First-principles data

gaseous SeMe(OtBu), name: (tert-butoxo)(methyl)selenium / ωB97X-D3(BJ) / Hirshfeld charge q(Se) 0.11 e / Hirshfeld charge on the CH₃ ligand 0.01 e / Hirshfeld partial charge of the tert-butoxo ligand -0.12 e